Simulation summary

| Crystal | Case | Method | Remark | Transition-state energy relative to the separated reactants [eV] | Barrier height measured from the adsorbed state [eV] | Final-state energy with products adsorbed, relative to reactants at infinite separation [eV] | Overall energy change of reaction from isolated reactants to isolated products [eV] |
|---|---|---|---|---|---|---|---|
| a-SiO2 (4.1 OH/nm²) | reaction [C6H6N]* + MoO2Cl2 → Cl* + [C6H6N]MoO2Cl at a full inhibitor layer of aniline (bound by aniline + OH* → C6H6N* + H2O; 3.4 per nm²), less one molecule per cell,, 1.45 nm² periodic slab model | r2SCAN+rVV10 | not checked against measurements; one patch of a glass that a learned potential made; the slab has a lower form | 0.78 | 1.53 | -0.07 | 0.73 |